{"compound": "alpha-Al2O3", "space_group": "R-3c", "system": "F on O's site next to Hf on Al's site, charge +1, spin 1/2, about C1 symmetry, nucleus: F with 2 Al at 1.77 to 1.96 Å and 1 Hf at 2.10 Å, part of the defect, 2.1 Å from the atom with the most spin", "method": "PBEsol on HSE06 geometries", "remark": "in a test radical the isotropic part was over 25% off the all-electron value", "¹⁹F isotropic hfc constant [MHz]": 342, "¹⁹F axial hyperfine parameter (A∥ − a_iso)/2 [MHz]": 83.6}